{"compound": "TaNbP2", "space_group": "Imm2", "method": "optB88-vdW", "E_form [eV/atom]": -0.95}
{"compound": "ordered Hg0.5Zn0.5S", "space_group": "P3m1", "method": "PBEsol", "E_form [eV/atom]": -0.49}
{"compound": "SnHf2SiO8", "space_group": "P-1", "method": "SevenNet-l3i5 (machine-learned potential)", "E_form [eV/atom]": -2.73}
{"compound": "NaLiVBiO6", "space_group": "R3", "method": "PBEsol", "E_form [eV/atom]": -1.72}